First-principles data

[DFT (r2SCAN)] intermetallic YMg4Pd15 in P4/mmm, No. 123: Y-site V_zz = -0.76 ×10²¹ V/m², electric field gradient asymmetry η at the yttrium nucleus = 0.00
[DFT (r2SCAN)] Ra2PbO4 in I4/mmm: ⟨V_Bader⟩(Ra) = 28.2 Å3, ⟨V_Bader⟩(Pb) = 13.3 Å3, ⟨V_Bader⟩(O) = 15.4 Å3
[hybrid DFT (HSE06)] LiCd2GaSe4 (lithium cadmium gallium selenide) in I-4, No. 82: calculated E_g = 2.3 eV
[r²SCAN+rVV10] Cs3Sn4Cl12 (cesium tin chloride) in Im-3m, No. 229: net magnetization = 0.0 μ_B/atom